Computed values

hybrid DFT (HSE06) gives Tl4Cr2F2ICl5 (C2/m) a magnetic moment per atom of 0.6 μ_B/atom.
WC gives the (100) surface of RbK2OsO4 (I-4m2) (6.3 Å film) a magnetic moment per atom of 0.1 μ_B/atom.
DFT (LDA) gives the (110) surface of LiTiFePt (F-43m) (4.2 Å film) (remark: doubtful) a magnetic moment per atom of 0.3 μ_B/atom.
DFT (PBEsol) predicts that Mg2TiAu3 (110) (P4/mmm) (6.7 Å slab) (remark: doubtful) has a magnetic moment per atom of 0.0 μ_B/atom.
hybrid DFT (HSE06) gives Ir8Rh2Co (C2/m) a magnetic moment per atom of 0.2 μ_B/atom.
DFT (PBEsol) gives the (100) surface of CeTiGe (P4/nmm) (10.0 Å film) a magnetic moment per atom of 0.2 μ_B/atom.
r2SCAN+rVV10 predicts that an atomically thin sheet of NiI3 (R-3) (1 monolayer) has a magnetic moment per atom of 0.3 μ_B/atom.
BEEF-vdW predicts that VNbO4 (001) (I41/a) (7.6 Å slab) has a magnetic moment per atom of 0.3 μ_B/atom.